Simulation summary

Sn3TiS7Se, two-dimensional crystal | HSE03 | IP: 6.97 eV